First-principles data

Calculations on Zr₂Hf₂GeSi (space group C2, #5) with PET-MAD-S 1.6 (machine-learned potential) yield a formation energy from the elements of -0.8 eV atom⁻¹.

With r²SCAN+rVV10, we obtain for Sn₃CdO₄ (space group Amm2, #38) (remark: doubtful: it includes the strain energy of another functional's geometry) a formation energy from the elements of -1.4 eV atom⁻¹.

With PET-MAD-S 1.6 (machine-learned potential), we obtain for AlIn₅Sb₆ (space group P3m1, #156) a formation energy from the elements of -0.2 eV atom⁻¹.

Calculations on CaMgAg4Se8 (space group I-4) with r2SCAN yield a formation energy from the elements of -0.5 eV atom⁻¹.

Calculations on PdPtNi2GeSi (space group P4mm) with HSE06 yield a formation energy from the elements of -0.7 eV atom⁻¹.

With RPA@r²SCAN, we obtain for BSe (space group R3̄m, #166) a formation energy from the elements of -0.3 eV atom⁻¹.

Calculations on NiZrSi (space group Pnma, #62) with LDA (remark: doubtful: it includes the strain energy of another functional's geometry) yield a formation energy from the elements of -1.0 eV atom⁻¹.

With LDA, we obtain for SnAlRe (space group I4mm, #107) a formation energy from the elements of 0.0 eV atom⁻¹.

With r2SCAN, we obtain for PtNiRh₄La₂B₂ (space group I4/mmm, #139) a formation energy from the elements of -0.7 eV atom⁻¹.

With MS-B86bl, we obtain for Pd₂TaP₂ (space group P3̄m1, #164) a formation energy from the elements of -0.4 eV atom⁻¹.

Calculations on Zn₃Au₂CuPd₆ (space group Cmmm, #65) with vdW-DF3-opt1 yield a formation energy from the elements of -0.4 eV atom⁻¹.

Calculations on La₄SeS₃Cl₄ (space group Pm, #6) with SevenNet-l3i5 (machine-learned potential) yield a formation energy from the elements of -2.3 eV atom⁻¹.

With r2SCAN, we obtain for VCdCuO₄ (space group Cmcm, #63) a formation energy from the elements of -1.8 eV atom⁻¹.

Calculations on Hg₂Rb₂TeSe (space group C2/m, #12) with optPBE-vdW yield a formation energy from the elements of -0.6 eV atom⁻¹.

Calculations on Rh₂YCa (space group P4/mmm, #123) with HSE06 (remark: doubtful: it includes the strain energy of another functional's geometry) yield a formation energy from the elements of -0.8 eV atom⁻¹.

Calculations on TiLi₂O₃ (space group Imm2, #44) with TM yield a formation energy from the elements of -2.7 eV atom⁻¹. As measured, TiLi2O3 (C2/c) has a formation enthalpy of -1670.7 kJ/mol, or -2.8859 eV/atom (298.15 K).

With HSE06, we obtain for CuTa₂ (space group P2₁/m, #11) a formation energy from the elements of 0.1 eV atom⁻¹.

Calculations on La3Y3Li3Mg2Al (space group Imm2) with HSE06 yield a formation energy from the elements of -0.1 eV atom⁻¹.

With PET-OMat-S (machine-learned potential), we obtain for LaCo2Al (space group R-3m) a formation energy from the elements of -0.3 eV atom⁻¹.

Calculations on ordered Sr₀.₅Ca₀.₅Te (space group R3̄m, #166) with revTPSS (remark: doubtful: it includes the strain energy of another functional's geometry) yield a formation energy from the elements of -1.8 eV atom⁻¹.

Calculations on W₂HgZn₃O₈ (space group P1, #1) with PBEsol yield a formation energy from the elements of -1.6 eV atom⁻¹.

With rMS-RPBEl, we obtain for TiLaAs₂ (space group R3̄m, #166) a formation energy from the elements of -1.2 eV atom⁻¹.

With r2SCAN, we obtain for Ti₂Zr₂AsSb (space group I4mm, #107) a formation energy from the elements of -0.9 eV atom⁻¹.

Calculations on W₂TaN₃ (space group P6₃mc, #186) with SCAN (remark: doubtful: it includes the strain energy of another functional's geometry) yield a formation energy from the elements of -0.3 eV atom⁻¹.

With PBEsol, we obtain for Fr₂SeS₂ (space group Cmc2₁, #36) a formation energy from the elements of -0.8 eV atom⁻¹.

Calculations on In2GaAsSb2 (space group P3m1) with mBEEF yield a formation energy from the elements of -0.2 eV atom⁻¹.

With SCAN, we obtain for AlGa₃N₂P₂ (space group Cm, #8) (remark: doubtful: it includes the strain energy of another functional's geometry) a formation energy from the elements of -0.5 eV atom⁻¹.

With r2SCAN, we obtain for Mo2CSi (space group Pmm2) a formation energy from the elements of 0.0 eV atom⁻¹.

Calculations on MgAg₂GeS₂Te₂ (space group Fmm2, #42) with PBEsol yield a formation energy from the elements of -0.3 eV atom⁻¹.

With PET-OMAD-S (machine-learned potential), we obtain for Al₂GaB₂N₅ (space group Imm2, #44) a formation energy from the elements of -1.0 eV atom⁻¹.

Calculations on TaAlCa₂O₆ (space group Fm3̄m, #225) with SevenNet-0+D3(BJ) (machine-learned potential) yield a formation energy from the elements of -3.2 eV atom⁻¹.

With PBEsol, we obtain for AgBi3S6 (space group P-1) a formation energy from the elements of -0.2 eV atom⁻¹.